Calculated properties

## RhAsSe (space group P213)
r²SCAN results
relative coherence contribution to the lattice thermal conductivity at 300 K (BTE, r2SCAN): 1 %
κ_ph anisotropy ratio (max/min, 300 K, r2SCAN-BTE): 1.00
lattice thermal conductivity along the least conductive direction at 300 K (BTE, r2SCAN): 26.52 W/m·K
r2SCAN BTE mode-averaged phonon linewidth normalized by frequency at 300 K: 0.2 %
lattice thermal conductivity along the most conductive direction at 300 K (BTE, r2SCAN): 26.52 W/m·K
phonon mean-free-path at a normalised accumulated thermal conductivity of 0.5 at 300 K (Peierls–Boltzmann equation, r²SCAN): 67.5 nm

## Li2Ga3SbO8 (space group R-3m)
Boltzmann equation in r²SCAN results
relative coherence contribution to the lattice thermal conductivity at 300 K (BTE, r2SCAN): 3 %
directionally averaged lattice thermal conductivity κ_L at 300 K from the r2SCAN phonon BTE: 13.85 W/m·K
κ_ph anisotropy (most conductive over least conductive direction) at T = 300 K in r2SCAN: 1.2
minimum over directions of the r2SCAN lattice thermal conductivity (LTC) at 300 K: 13.13 W/m·K
mean phonon Γ/ω (r2SCAN, 300 K): 1.6 %

## Li2B2Se5 (space group C2/c)
r²SCAN results
relative coherence contribution to the lattice thermal conductivity at 300 K (BTE, r2SCAN): 5 %
κ_ph anisotropy ratio (max/min, 300 K, r2SCAN-BTE): 1.37
r2SCAN BTE 4ph share of heat-carrying phonon scattering at T = 300 K: 9 %

## Sr2LaSbO6 (space group P21/c)
r²SCAN results
relative coherence contribution to the lattice thermal conductivity at 300 K (BTE, r2SCAN): 18 %
κ_ph anisotropy (most conductive over least conductive direction) at T = 300 K in r2SCAN: 1.2
minimum over directions of the r2SCAN lattice thermal conductivity (LTC) at 300 K: 2.10 W/m·K
mean phonon Γ/ω (r2SCAN, 300 K): 3.3 %
lattice thermal conductivity along the most conductive direction at 300 K (BTE, r2SCAN): 2.49 W/m·K
phonon mean-free-path at a normalised accumulated thermal conductivity of 0.5 at 300 K (Peierls–Boltzmann equation, r²SCAN): 21.2 nm